Computed values

Crystal & Space group & Method & Result \\
\hline
GeNi$_2$Pt & No. 63 & r2SCAN meta-GGA & ε″ (interband, 3 eV) 10; ε″ (interband, 5 eV) 8.3 \\
Ag$_4$BaSn & No. 216 & r2SCAN meta-GGA & ε″ (interband, 0.5 eV) 23; ε″ (interband, 0.75 eV) 44; ε″ (interband, 1 eV) 61; ε″ (interband, 1.25 eV) 34; ε″ (interband, 1.5 eV) 45; ε″ (interband, 2 eV) 36 \\
Ba3Mg4Zn4 & Immm & r2SCAN meta-GGA & ε″ (interband, 3 eV) 6.1; ε″ (interband, 5 eV) 3.0 \\
AlCa$_2$Pt$_7$Si$_3$ & No. 119 & r2SCAN meta-GGA & ε″ (interband, 3 eV) 11; ε″ (interband, 5 eV) 6.9 \\